First-principles data

With hybrid DFT (HSE06), we obtain for the (010) surface of La3ScO6 [Amm2] (18.7 Å film) a VBM depth below vacuum of 5.6 eV.

With DFT (r2SCAN), we obtain for an Au-on-Cu substitution in Nb₅Cu₄Si₄ [I4/m] (dopant: Au, 12.5%) an a of 10.24 angstrom, a lattice constant c of 3.615 angstrom, an average distance from the dopant site to its 12 nearest neighbors of 2.721 angstrom and an atomic volume change ΔΩ/Ω0 of 1.839 %.

With BEEF-vdW, we obtain for Mn₂Fe₇Co [P1] (remark: doubtful: it includes the strain energy of another functional's geometry) a mixing energy relative to MnFe₄ and MnCo₄ in the C2/m structure of -8.268 meV per atom.

With HSE12, we obtain for the (100) face of CoAuCu₄Sn₆ [C2/m] (12.5 Å thick film) a calculated band gap Eg of 0.0 eV.

Calculations on La₄BiAs₂ [P2₁/m] with DFT (r2SCAN) yield an a of 4.439 angstrom, a lattice constant b of 14.60 angstrom and a lattice constant c of 7.521 angstrom.

Calculations on Hf5Al [P-62m] with DFT (PBEsol) yield a mean atomic volume of 21 A^3/atom.

With vdW-DF2, we obtain for CoNiInSb [P21] a calculated band gap Eg of 0.0 eV.

Calculations on the (112̄0) face of LaPtPdIn [R3m] (9.2 Å thick film) with HSE12s+SOC yield a vacuum work function of 3.8 eV.